[rev-vdW-DF2] Mg_Si defect 0.4 Å beneath the Sc-terminated (010) surface of ScSi, axes c < a < b: height of Mg above the clean surface's top atoms = 0.09 Å, displacement of Mg from the lattice site = 0.49 Å, distance from Mg to the nearest Si = 2.73 Å, distance from Mg to the nearest Sc = 2.83 Å, Bader charge of Mg = 0.38 e, largest displacement of a host atom = 0.14 Å
[rev-vdW-DF2] single Mg-for-Si substitution 2.3 Å deep in the Mo/Si-terminated (110) slab of tetragonal MoSi2: height of Mg above the clean surface's top atoms = -2.24 Å, displacement of Mg from the lattice site = 0.05 Å, distance from Mg to the nearest Si = 2.58 Å, distance from Mg to the nearest Mo = 2.68 Å, Bader charge of Mg = 1.48 e, largest displacement of a host atom = 0.19 Å